Relaxed structures from a DFT study of an As vacancy near the interface of HfO2 on GaAs(110)

They can include metastable forms and reference structures, such as a clean host or a free molecule. Learned potentials proposed many of the starting structures, and made any amorphous part.

A periodic cell (As47Ga48H4Hf39O78, charge +3), relaxed in r2SCAN:
216
Lattice="11.3358 0 0 0 12.0234 0 -0.0142 0.5917 27.5038" pbc="T T T"
As 7.02 0.128 0.004
Ga 8.167 2.29 0.104
As 1.214 0.126 0.314
As 6.861 4.387 0.301
Ga 2.785 2.064 0.434
As 1.29 4.058 0.448
Ga 8.664 10.381 0.483
Ga 8.467 6.179 0.626
Ga 2.616 10.165 0.564
As 1.253 8.098 0.735
As 7.3 8.334 0.66
Ga 2.586 6.053 0.8
Ga 5.784 0.212 2.172
As 9.783 2.2 2.203
Ga 11.315 0.25 2.405
As 4.258 2.151 2.419
Ga 5.607 4.214 2.405
As 4.268 10.264 2.373
Ga 11.267 4.114 2.454
As 4.271 6.248 2.516
Ga 5.666 8.268 2.5
As 9.922 6.172 2.567
As 9.92 10.28 2.58
Ga 11.218 8.235 2.7
As 7.08 0.203 4.335
Ga 8.469 2.226 4.283
As 1.385 0.238 4.446
Ga 2.869 2.188 4.426
As 1.44 4.199 4.404
As 7.05 4.207 4.406
Ga 2.809 10.262 4.377
Ga 8.456 6.2 4.505
Ga 2.801 6.251 4.487
As 7.08 8.233 4.498
Ga 8.483 10.243 4.546
As 1.381 8.266 4.604
Ga 5.433 0.206 6.073
As 9.939 2.212 6.295
Ga 0.043 4.234 6.404
Ga 5.671 4.224 6.409
As 4.21 10.197 6.437
Ga 11.321 0.179 6.479
As 4.237 2.238 6.486
As 4.25 6.224 6.471
As 9.926 6.232 6.469
Ga 5.676 8.213 6.484
Ga 11.242 8.309 6.59
As 9.759 10.319 6.645
Ga 8.774 2.58 8.356
As 1.469 4.193 8.391
As 7.056 4.267 8.443
As 1.403 0.201 8.496
Ga 2.866 2.16 8.515
Ga 2.84 6.217 8.474
Ga 8.531 6.274 8.472
As 1.417 8.222 8.514
As 7.094 8.279 8.476
Ga 2.833 10.226 8.488
Ga 8.191 10.503 8.678
Ga 6.095 11.945 10.019
As 4.446 1.97 10.365
As 10.005 2.219 10.391
Ga 5.618 4.107 10.449
Ga 0.102 4.231 10.389
As 4.282 6.174 10.45
Ga 5.65 8.186 10.449
As 4.294 10.224 10.431
As 9.938 6.194 10.464
Ga 0.024 8.181 10.531
As 9.931 10.209 10.491
Ga 0.048 12.177 10.564
As 7.325 12.178 12.177
Ga 8.516 2.264 12.324
As 1.615 4.115 12.293
As 7.046 4.204 12.419
Ga 8.423 6.208 12.406
As 7.077 8.235 12.427
Ga 3.045 2.044 12.463
As 1.467 8.136 12.534
Ga 2.802 10.201 12.452
Ga 2.97 6.135 12.551
Ga 8.628 10.14 12.57
As 1.417 12.22 12.628
Ga 5.722 12.041 13.92
Ga 0.124 4.53 14.146
As 10.105 2.373 14.208
As 9.735 6.211 14.425
Ga 11.222 8.174 14.438
As 4.18 10.21 14.391
As 4.39 2.022 14.503
As 4.455 6.166 14.493
Ga 5.702 8.288 14.508
Ga 5.744 4.066 14.555
As 9.866 10.196 14.68
Ga 11.167 12.245 14.653
H 9.094 2.433 15.335
O 1.335 5.256 15.313
O 6.539 11.656 15.567
H 6.637 8.432 15.737
O 7.037 4.108 15.949
O 0.419 8.045 16.321
O 0.09 0.725 16.516
Hf 4.378 11.925 16.632
Hf 8.342 5.63 16.77
Hf 1.552 6.29 16.886
O 8.667 7.875 17.212
O 9.039 3.817 17.34
O 3.083 1.204 17.437
O 5.857 1.189 17.44
O 6.525 6.287 17.426
Hf 10.246 9.06 17.363
Hf 7.251 11.612 17.381
O 2.749 10.755 17.477
Hf 6.935 2.861 17.639
O 3.27 7.474 17.562
O 8.53 1.311 17.687
Hf 10.39 2.344 17.684
O 2.899 4.922 17.686
O 5.095 3.783 17.845
O 5.38 10.504 17.75
O 8.989 10.654 17.81
O 0.162 5.485 17.978
Hf 4.658 5.918 18.067
Hf 1.3 12.186 18.067
O 1.083 2.468 18.205
Hf 3.203 3.019 18.393
Hf 3.716 9.285 18.477
O 0.081 10.411 18.677
O 8.706 5.956 18.767
Hf 7.41 7.578 18.953
O 10.657 7.914 19.047
O 10.811 0.931 19.14
O 5.27 7.752 19.234
O 7.245 11.79 19.482
Hf 10.55 5.899 19.645
Hf 9.321 11.695 19.62
O 7.152 3.215 19.67
O 10.421 3.464 19.685
O 2.165 9.044 19.849
O 7.701 9.283 19.887
O 1.939 0.681 19.981
O 4.338 2.145 20.036
O 4.921 5.224 19.997
O 2.244 3.763 20.052
O 4.213 10.359 20.21
Hf 0.171 9.139 20.381
Hf 0.725 2.406 20.46
Hf 6.28 10.485 20.663
O 7.241 6.824 20.839
Hf 8.772 3.394 20.949
O 8.929 1.25 20.98
Hf 5.527 3.438 20.988
O 0.671 6.38 21.025
O 10.136 10.591 21.085
O 9.408 5.286 21.233
Hf 3.489 0.589 21.253
Hf 5.254 6.785 21.299
O 3.284 7.061 21.454
Hf 2.26 5.162 21.573
O 5.423 12.11 21.619
O 10.046 8.034 21.686
Hf 3.128 9.159 21.742
O 5.291 8.82 21.887
O 0.155 1.28 22.101
O 0.884 3.697 22.126
O 7.214 4.339 22.127
O 1.144 8.912 22.232
O 4.108 4.286 22.253
O 7.534 10.859 22.348
O 2.887 1.872 22.587
Hf 8.179 6.262 22.593
O 3.054 11.057 22.572
O 5.927 2.316 22.725
Hf 9.192 9.574 22.741
Hf 9.653 0.894 22.88
O 9.311 2.99 22.87
Hf 0.191 7.249 23.073
O 5.867 6.502 23.206
O 7.738 8.265 23.342
O 1.766 5.896 23.391
Hf 6.252 12.272 23.42
O 9.989 6.047 23.627
Hf 0.929 2.42 23.766
O 10.026 11.139 23.808
Hf 5.803 8.655 23.929
O 3.526 8.813 23.944
Hf 4.212 3.047 23.975
Hf 7.584 3.185 24.023
O 7.901 1.138 24.071
O 10.246 8.598 24.186
O 5.527 10.605 24.317
O 4.579 0.962 24.502
O 7.806 5.325 24.496
O 10.694 1.452 24.63
Hf 3.4 11.395 24.564
O 1.702 12.446 24.683
O 3.991 5.053 24.799
O 2.414 3.217 24.852
O 0.172 4.223 24.913
O 5.907 3.536 25.033
Hf 5.804 5.689 25.207
O 0.866 7.276 25.184
Hf 2.018 5.259 25.295
O 0.938 9.874 25.348
Hf 9.805 5.094 25.393
Hf 11.281 11.674 25.406
O 5.68 7.629 25.581
Hf 2.539 8.544 25.659
O 8.799 3.38 25.814
Hf 10.711 8.581 26.092
O 3.392 10.322 26.323
O 3.093 6.782 26.443
O 9.71 6.793 26.586
O 9.981 10.437 26.622
H 3.859 2.639 26.818
H 6.372 8.894 26.977

A periodic cell (As47Ga48H4Hf39O78, charge +3), relaxed in r2SCAN:
216
Lattice="11.3358 0 0 0 12.0234 0 -0.0142 0.5917 27.5038" pbc="T T T"
As 7.114 0.113 0.1
Ga 8.227 2.287 0.076
As 1.292 0.099 0.313
As 6.936 4.386 0.298
Ga 2.883 2.01 0.43
As 1.413 4.018 0.477
Ga 8.742 10.331 0.485
Ga 8.561 6.156 0.642
Ga 2.695 10.143 0.578
As 1.33 8.085 0.749
As 7.372 8.299 0.66
Ga 2.667 6.028 0.796
As 9.867 2.187 2.172
Ga 5.868 0.192 2.255
Ga 0.071 0.229 2.399
As 4.339 2.139 2.442
Ga 5.701 4.183 2.4
As 4.35 10.255 2.396
Ga 0.024 4.088 2.455
As 4.352 6.224 2.521
Ga 5.735 8.247 2.499
As 10.014 6.157 2.587
As 9.997 10.271 2.583
Ga 11.319 8.219 2.72
Ga 8.57 2.163 4.238
As 1.472 0.235 4.447
As 7.108 0.229 4.445
As 1.496 4.166 4.438
As 7.105 4.175 4.429
Ga 2.968 2.168 4.455
Ga 2.873 6.206 4.478
Ga 8.502 6.167 4.49
As 7.129 8.218 4.503
Ga 8.494 10.243 4.486
Ga 3.004 10.32 4.474
As 1.548 8.288 4.596
As 9.89 2.195 6.324
Ga 0.047 0.237 6.444
Ga 0.017 4.179 6.396
Ga 5.668 4.246 6.418
As 4.316 2.227 6.5
As 9.948 6.2 6.465
As 4.285 6.277 6.491
Ga 0.052 8.193 6.523
Ga 5.686 8.291 6.46
As 9.971 10.239 6.465
As 4.45 10.423 6.53
Ga 6.04 0.455 6.678
Ga 8.156 1.919 8.102
Ga 2.83 2.192 8.432
As 1.44 4.207 8.377
As 7.049 4.159 8.434
Ga 2.866 10.234 8.4
As 1.411 0.204 8.495
Ga 8.531 6.122 8.455
Ga 2.864 6.199 8.482
As 1.464 8.216 8.519
As 7.069 8.167 8.491
Ga 8.823 9.819 8.536
As 9.795 2.136 10.127
Ga 11.312 4.117 10.306
Ga 5.632 4.196 10.435
Ga -0.002 0.234 10.526
As 4.179 2.217 10.472
As 4.235 6.215 10.518
As 9.922 6.156 10.454
Ga 5.643 8.216 10.495
As 4.129 10.172 10.49
Ga 0.089 8.099 10.551
As 10.043 10.151 10.582
Ga 5.418 12.194 10.637
As 7.279 12.179 12.141
Ga 8.495 2.291 12.16
As 1.447 4.15 12.289
As 7.006 4.19 12.431
Ga 8.371 6.194 12.356
As 6.997 8.211 12.492
Ga 8.543 10.085 12.532
Ga 2.659 10.208 12.545
Ga 2.857 2.14 12.623
Ga 2.935 6.108 12.64
As 1.432 8.095 12.6
As 1.303 12.254 12.647
Ga 5.663 12.09 13.931
As 9.952 2.35 14.144
Ga 11.286 4.5 14.142
As 9.634 6.243 14.402
Ga 11.136 8.19 14.438
As 4.133 10.241 14.404
As 4.342 2.062 14.547
Ga 5.678 4.163 14.54
Ga 5.581 8.224 14.525
As 4.248 6.162 14.726
As 9.754 10.2 14.676
Ga 11.054 12.253 14.658
H 8.855 2.447 15.18
O 1.14 5.093 15.381
O 6.501 11.689 15.559
H 6.526 8.468 15.738
O 6.997 4.134 15.944
O 0.371 8.031 16.304
O 0.049 0.747 16.503
Hf 4.347 11.938 16.639
Hf 8.304 5.637 16.75
Hf 1.544 6.256 16.826
O 8.639 7.892 17.206
O 9.041 3.833 17.295
O 5.833 1.203 17.446
O 6.501 6.305 17.43
Hf 10.222 9.064 17.358
Hf 7.232 11.631 17.368
O 3.055 1.208 17.453
O 2.718 10.765 17.484
Hf 6.906 2.876 17.618
O 3.219 7.493 17.618
O 8.506 1.33 17.664
Hf 10.366 2.354 17.674
O 2.866 4.922 17.696
O 5.362 10.521 17.756
O 8.973 10.672 17.8
O 5.071 3.792 17.85
O 0.195 5.533 18.02
Hf 4.617 5.944 18.035
Hf 1.271 12.203 18.063
O 1.06 2.469 18.208
Hf 3.187 3.028 18.388
Hf 3.69 9.299 18.479
O 0.055 10.424 18.679
O 8.696 5.962 18.751
Hf 7.399 7.585 18.94
O 10.787 0.935 19.136
O 10.616 7.942 19.058
O 5.26 7.771 19.238
O 7.237 11.804 19.473
Hf 10.535 5.931 19.641
Hf 9.308 11.689 19.616
O 7.145 3.226 19.654
O 10.403 3.466 19.673
O 2.147 9.07 19.864
O 7.697 9.295 19.873
O 1.92 0.681 19.983
O 4.326 2.148 20.038
O 4.898 5.237 19.987
O 2.231 3.757 20.053
O 4.196 10.378 20.215
Hf 0.16 9.157 20.381
Hf 0.707 2.412 20.45
Hf 6.27 10.49 20.643
O 7.239 6.835 20.833
Hf 8.762 3.395 20.935
O 8.923 1.252 20.985
Hf 5.518 3.454 20.964
O 0.662 6.39 21.038
O 10.129 10.603 21.096
Hf 3.483 0.588 21.241
O 9.403 5.286 21.228
Hf 5.248 6.8 21.276
O 3.279 7.072 21.461
Hf 2.259 5.166 21.56
O 5.423 12.119 21.605
O 10.042 8.039 21.694
Hf 3.122 9.169 21.742
O 5.291 8.833 21.879
O 0.162 1.279 22.1
O 0.888 3.695 22.13
O 7.209 4.345 22.115
O 4.101 4.282 22.245
O 1.137 8.927 22.242
O 7.533 10.855 22.336
O 2.893 1.865 22.596
Hf 8.183 6.267 22.576
O 3.064 11.063 22.581
O 5.933 2.323 22.715
Hf 9.195 9.58 22.747
Hf 9.663 0.902 22.877
O 9.315 2.995 22.863
Hf 0.205 7.249 23.063
O 5.867 6.511 23.194
O 7.747 8.267 23.343
O 1.771 5.888 23.386
Hf 6.263 12.275 23.398
O 9.999 6.051 23.616
Hf 0.956 2.411 23.758
O 10.038 11.143 23.813
Hf 5.814 8.662 23.914
O 3.543 8.818 23.941
Hf 4.224 3.046 23.964
Hf 7.58 3.186 23.998
O 7.906 1.14 24.065
O 10.254 8.597 24.199
O 5.544 10.612 24.311
O 4.602 0.964 24.503
O 7.811 5.326 24.479
O 10.718 1.452 24.631
Hf 3.428 11.395 24.565
O 1.724 12.442 24.683
O 4.004 5.054 24.779
O 2.433 3.212 24.864
O 0.19 4.232 24.938
O 5.916 3.544 25.032
Hf 5.816 5.699 25.181
O 0.904 7.278 25.185
Hf 2.039 5.257 25.288
Hf 9.809 5.09 25.368
O 0.978 9.868 25.354
Hf 11.309 11.669 25.391
O 5.694 7.637 25.574
Hf 2.584 8.541 25.66
O 8.812 3.368 25.79
Hf 10.761 8.566 26.082
O 3.44 10.314 26.326
O 3.134 6.773 26.438
O 9.774 6.765 26.588
O 10.035 10.426 26.626
H 3.961 2.572 26.821
H 6.473 8.826 26.955

A periodic cell (As47Ga48H4Hf39O78, charge +2, net moment 1 μB), relaxed in r2SCAN:
216
Lattice="11.3358 0 0 0 12.0234 0 -0.0142 0.5917 27.5038" pbc="T T T"
As 7.033 0.123 0.003
Ga 8.182 2.285 0.109
As 1.227 0.119 0.31
As 6.874 4.385 0.298
Ga 2.801 2.059 0.431
As 1.3 4.052 0.44
Ga 8.677 10.379 0.491
Ga 8.482 6.175 0.629
Ga 2.631 10.161 0.567
As 1.266 8.094 0.729
As 7.316 8.33 0.658
Ga 2.598 6.045 0.8
Ga 5.799 0.207 2.176
As 9.798 2.192 2.203
Ga 11.333 0.242 2.406
As 4.271 2.144 2.416
Ga 5.621 4.208 2.407
As 4.283 10.256 2.373
Ga 11.284 4.107 2.454
As 4.283 6.242 2.512
Ga 5.683 8.261 2.504
As 9.937 6.164 2.564
As 9.934 10.273 2.582
Ga 11.234 8.228 2.702
As 7.092 0.195 4.338
Ga 8.482 2.218 4.286
As 1.399 0.23 4.446
Ga 2.884 2.181 4.428
As 1.454 4.191 4.405
As 7.065 4.199 4.404
Ga 2.825 10.255 4.382
Ga 2.819 6.243 4.492
Ga 8.472 6.195 4.505
As 7.093 8.224 4.5
As 1.394 8.259 4.605
Ga 8.498 10.235 4.552
Ga 5.443 0.195 6.079
As 9.95 2.205 6.297
Ga 0.053 4.23 6.404
Ga 5.686 4.216 6.409
As 4.223 10.184 6.442
Ga -0.002 0.173 6.481
As 4.25 2.229 6.489
As 4.263 6.213 6.474
As 9.937 6.227 6.472
Ga 5.693 8.204 6.489
Ga 11.258 8.303 6.597
As 9.769 10.313 6.649
Ga 8.774 2.572 8.357
As 1.475 4.185 8.394
As 7.063 4.259 8.445
As 1.413 0.19 8.497
Ga 2.871 2.154 8.517
Ga 2.85 6.209 8.471
Ga 8.541 6.27 8.473
As 1.431 8.213 8.519
As 7.099 8.27 8.49
Ga 2.841 10.224 8.488
Ga 8.2 10.492 8.687
Ga 6.082 11.954 10.044
As 4.448 1.972 10.373
As 10.006 2.209 10.391
Ga 0.094 4.231 10.384
As 4.29 10.22 10.442
Ga 5.625 4.112 10.45
As 4.281 6.166 10.456
As 9.938 6.192 10.473
Ga 0.026 8.182 10.521
Ga 5.647 8.188 10.452
As 9.933 10.197 10.498
Ga 0.041 12.176 10.549
As 7.31 12.183 12.202
Ga 8.511 2.277 12.312
As 1.607 4.115 12.293
As 7.049 4.208 12.43
Ga 8.419 6.222 12.406
As 7.062 8.242 12.448
Ga 2.784 10.211 12.447
Ga 3.036 2.047 12.472
Ga 2.951 6.145 12.525
As 1.459 8.137 12.537
Ga 8.623 10.156 12.557
As 1.404 12.224 12.62
Ga 5.686 12.088 13.921
Ga 0.118 4.535 14.147
As 10.103 2.371 14.209
As 9.736 6.22 14.429
Ga 11.217 8.2 14.432
As 4.147 10.241 14.399
As 4.339 2.043 14.543
Ga 5.738 4.063 14.534
As 4.451 6.185 14.476
Ga 5.689 8.342 14.509
Ga 11.162 12.24 14.641
As 9.845 10.199 14.699
H 9.081 2.432 15.329
O 1.338 5.255 15.317
O 6.506 11.669 15.577
H 6.591 8.461 15.768
O 7.028 4.114 15.952
O 0.419 8.049 16.33
O 0.089 0.726 16.519
Hf 4.372 11.93 16.629
Hf 8.337 5.624 16.757
Hf 1.548 6.298 16.88
O 8.661 7.882 17.214
O 9.042 3.818 17.333
O 6.521 6.291 17.426
Hf 10.238 9.067 17.351
Hf 7.243 11.616 17.376
O 3.083 1.198 17.463
O 5.855 1.196 17.453
O 2.741 10.754 17.48
Hf 6.933 2.864 17.635
O 3.274 7.477 17.561
O 8.528 1.311 17.683
Hf 10.389 2.337 17.666
O 2.902 4.928 17.68
O 5.376 10.508 17.76
O 8.98 10.656 17.819
O 5.096 3.788 17.857
O 0.172 5.488 17.985
Hf 4.658 5.922 18.07
Hf 1.296 12.187 18.068
O 1.08 2.472 18.206
Hf 3.202 3.025 18.389
Hf 3.713 9.289 18.472
O 0.074 10.414 18.678
O 8.705 5.955 18.76
Hf 7.413 7.578 18.945
O 10.649 7.916 19.047
O 10.807 0.935 19.138
O 5.27 7.753 19.238
O 7.244 11.795 19.483
Hf 10.547 5.903 19.641
Hf 9.318 11.697 19.617
O 7.152 3.217 19.67
O 10.419 3.467 19.684
O 2.161 9.044 19.847
O 7.695 9.281 19.888
O 1.93 0.679 19.988
O 4.334 2.147 20.04
O 2.244 3.766 20.048
O 4.917 5.227 20.003
O 4.207 10.361 20.211
Hf 0.167 9.14 20.374
Hf 0.721 2.411 20.452
Hf 6.277 10.487 20.656
O 7.243 6.823 20.836
Hf 8.772 3.395 20.946
O 8.926 1.252 20.982
Hf 5.526 3.44 20.987
O 0.67 6.381 21.025
O 10.132 10.593 21.085
O 9.408 5.287 21.231
Hf 3.485 0.59 21.251
Hf 5.258 6.793 21.295
O 3.285 7.062 21.454
Hf 2.261 5.164 21.57
O 5.42 12.109 21.619
O 10.044 8.035 21.687
Hf 3.125 9.16 21.739
O 5.29 8.824 21.886
O 0.154 1.283 22.097
O 0.886 3.697 22.122
O 7.215 4.34 22.128
O 1.142 8.914 22.229
O 4.105 4.28 22.254
O 7.533 10.86 22.344
O 2.886 1.869 22.589
Hf 8.18 6.263 22.59
O 3.052 11.056 22.572
O 5.928 2.315 22.722
Hf 9.192 9.575 22.742
Hf 9.656 0.894 22.878
O 9.315 2.992 22.868
Hf 0.193 7.25 23.071
O 5.868 6.502 23.203
O 7.738 8.266 23.342
O 1.769 5.895 23.388
Hf 6.253 12.272 23.416
O 9.99 6.048 23.625
Hf 0.931 2.42 23.761
O 10.026 11.14 23.807
Hf 5.801 8.654 23.928
O 3.528 8.812 23.942
Hf 4.214 3.044 23.975
Hf 7.588 3.185 24.022
O 7.902 1.138 24.067
O 10.248 8.599 24.186
O 5.53 10.605 24.314
O 4.582 0.96 24.5
O 7.808 5.326 24.494
O 10.698 1.451 24.627
Hf 3.402 11.393 24.562
O 1.706 12.447 24.679
O 2.416 3.217 24.849
O 3.996 5.049 24.798
O 0.174 4.222 24.906
O 5.91 3.534 25.03
Hf 5.808 5.687 25.209
O 0.871 7.277 25.179
Hf 2.021 5.257 25.294
O 0.945 9.876 25.341
Hf 9.809 5.092 25.391
Hf 11.287 11.674 25.406
O 5.681 7.627 25.579
Hf 2.543 8.542 25.661
O 8.804 3.378 25.809
Hf 10.717 8.58 26.092
O 3.401 10.32 26.318
O 3.098 6.779 26.437
O 9.72 6.791 26.58
O 9.991 10.436 26.619
H 3.867 2.629 26.806
H 6.393 8.894 26.972

A periodic cell (As47Ga48H4Hf39O78, charge +2, net moment 1 μB), relaxed in r2SCAN:
216
Lattice="11.3358 0 0 0 12.0234 0 -0.0142 0.5917 27.5038" pbc="T T T"
As 7.091 0.123 0.077
Ga 8.227 2.289 0.092
As 1.284 0.111 0.309
As 6.93 4.391 0.297
Ga 2.869 2.038 0.436
As 1.382 4.037 0.458
Ga 8.73 10.359 0.491
Ga 8.55 6.168 0.643
Ga 2.686 10.155 0.581
As 1.319 8.091 0.74
As 7.367 8.316 0.662
Ga 2.658 6.036 0.799
As 9.862 2.198 2.172
Ga 5.864 0.203 2.254
Ga 0.062 0.241 2.401
As 4.331 2.143 2.434
Ga 5.694 4.192 2.41
As 4.343 10.262 2.395
Ga 0.019 4.099 2.46
As 4.344 6.227 2.515
Ga 5.727 8.254 2.503
As 10.006 6.166 2.584
As 9.992 10.277 2.579
Ga 11.311 8.233 2.722
Ga 8.566 2.167 4.248
As 1.469 0.238 4.445
As 7.106 0.226 4.438
As 1.496 4.165 4.435
As 7.103 4.17 4.428
Ga 2.97 2.168 4.458
Ga 2.871 6.211 4.483
Ga 8.495 6.168 4.493
As 7.126 8.218 4.502
Ga 8.491 10.248 4.49
Ga 2.994 10.323 4.475
As 1.541 8.285 4.591
As 9.894 2.187 6.323
Ga 0.046 0.237 6.448
Ga 0.019 4.173 6.397
Ga 5.672 4.247 6.429
As 4.323 2.221 6.501
As 9.949 6.194 6.462
As 4.284 6.268 6.487
Ga 0.051 8.188 6.525
Ga 5.682 8.287 6.463
As 9.971 10.234 6.465
As 4.447 10.414 6.526
Ga 6.043 0.445 6.677
Ga 8.162 1.902 8.108
Ga 2.834 2.186 8.434
As 7.063 4.144 8.431
As 1.444 4.199 8.378
Ga 2.866 10.236 8.402
As 1.415 0.196 8.492
Ga 8.536 6.117 8.457
Ga 2.866 6.196 8.484
As 1.468 8.209 8.514
As 7.074 8.161 8.488
Ga 8.813 9.827 8.53
As 9.806 2.122 10.136
Ga 11.315 4.11 10.308
Ga 5.643 4.192 10.433
Ga -0.001 0.228 10.523
As 4.189 2.208 10.474
As 9.929 6.147 10.456
As 4.243 6.203 10.514
Ga 0.091 8.093 10.544
Ga 5.649 8.211 10.494
As 4.138 10.162 10.485
As 10.043 10.144 10.573
Ga 5.426 12.185 10.637
As 7.287 12.17 12.148
Ga 8.499 2.285 12.164
As 1.456 4.142 12.292
As 7.014 4.181 12.432
Ga 8.379 6.188 12.36
As 7.006 8.201 12.486
Ga 8.547 10.077 12.525
Ga 2.671 10.204 12.544
Ga 2.861 2.133 12.623
Ga 2.943 6.104 12.636
As 1.44 8.09 12.594
As 1.313 12.242 12.641
Ga 5.668 12.09 13.931
As 9.963 2.335 14.149
Ga 11.294 4.486 14.146
As 9.647 6.232 14.406
Ga 11.145 8.184 14.432
As 4.144 10.232 14.408
Ga 5.682 4.16 14.535
Ga 5.595 8.219 14.522
As 4.344 2.055 14.553
As 4.254 6.158 14.732
As 9.763 10.19 14.677
Ga 11.068 12.242 14.65
H 8.869 2.428 15.189
O 1.142 5.058 15.403
O 6.512 11.687 15.56
H 6.546 8.454 15.734
O 7.004 4.13 15.947
O 0.381 8.021 16.307
O 0.058 0.74 16.506
Hf 4.351 11.937 16.632
Hf 8.311 5.63 16.746
Hf 1.551 6.247 16.821
O 8.646 7.892 17.209
O 9.05 3.828 17.296
Hf 10.229 9.063 17.35
O 5.841 1.2 17.446
O 6.509 6.303 17.431
Hf 7.234 11.624 17.368
O 3.063 1.204 17.459
O 2.724 10.763 17.482
Hf 6.912 2.873 17.618
O 3.225 7.492 17.62
O 8.514 1.325 17.673
Hf 10.374 2.349 17.668
O 2.874 4.921 17.704
O 5.367 10.519 17.753
O 8.977 10.668 17.805
O 5.078 3.789 17.851
O 0.209 5.535 18.03
Hf 4.624 5.945 18.031
Hf 1.277 12.2 18.063
O 1.067 2.469 18.208
Hf 3.195 3.027 18.389
Hf 3.696 9.298 18.477
O 8.702 5.958 18.749
O 0.064 10.422 18.674
Hf 7.406 7.582 18.938
O 10.794 0.935 19.136
O 10.619 7.943 19.058
O 5.266 7.769 19.236
O 7.239 11.803 19.476
Hf 10.54 5.934 19.642
Hf 9.309 11.694 19.613
O 7.149 3.227 19.655
O 10.407 3.466 19.673
O 2.152 9.071 19.863
O 7.697 9.293 19.875
O 1.924 0.681 19.985
O 4.334 2.148 20.039
O 4.907 5.238 19.986
O 2.239 3.756 20.055
O 4.202 10.375 20.214
Hf 0.711 2.413 20.448
Hf 0.163 9.158 20.378
Hf 6.274 10.489 20.646
O 7.243 6.834 20.832
Hf 8.767 3.399 20.935
O 8.924 1.255 20.982
Hf 5.523 3.456 20.967
O 0.667 6.394 21.038
O 10.132 10.605 21.091
Hf 3.486 0.593 21.244
O 9.407 5.289 21.23
Hf 5.253 6.799 21.277
O 3.283 7.073 21.458
Hf 2.26 5.169 21.561
O 5.424 12.117 21.609
O 10.044 8.042 21.693
Hf 3.125 9.171 21.742
O 5.293 8.832 21.88
O 0.162 1.283 22.098
O 0.885 3.7 22.124
O 7.213 4.346 22.117
O 4.105 4.287 22.246
O 1.14 8.928 22.239
O 7.536 10.86 22.338
O 2.893 1.872 22.592
Hf 8.184 6.27 22.579
O 3.062 11.065 22.578
O 5.933 2.324 22.714
Hf 9.198 9.582 22.747
Hf 9.664 0.902 22.875
O 9.318 2.997 22.861
Hf 0.206 7.254 23.067
O 5.87 6.512 23.194
O 7.747 8.271 23.342
O 1.774 5.892 23.385
Hf 6.262 12.278 23.401
O 9.999 6.056 23.619
Hf 0.949 2.421 23.757
O 10.038 11.146 23.811
Hf 5.811 8.661 23.917
O 3.542 8.82 23.942
Hf 4.225 3.051 23.965
Hf 7.588 3.189 24.006
O 7.908 1.143 24.063
O 10.257 8.603 24.196
O 5.543 10.613 24.309
O 4.598 0.967 24.5
O 7.813 5.33 24.482
O 10.715 1.456 24.627
Hf 3.422 11.397 24.565
O 1.723 12.45 24.678
O 4.007 5.056 24.785
O 2.43 3.219 24.854
O 0.187 4.233 24.923
O 5.919 3.543 25.029
Hf 5.819 5.698 25.193
O 0.9 7.284 25.181
Hf 2.038 5.262 25.291
O 0.974 9.878 25.346
Hf 9.813 5.095 25.376
Hf 11.308 11.677 25.397
O 5.696 7.637 25.574
Hf 2.576 8.547 25.664
O 8.814 3.374 25.79
Hf 10.754 8.577 26.087
O 3.436 10.321 26.323
O 3.131 6.78 26.433
O 9.766 6.78 26.583
O 10.029 10.436 26.622
H 3.932 2.606 26.81
H 6.463 8.857 26.961
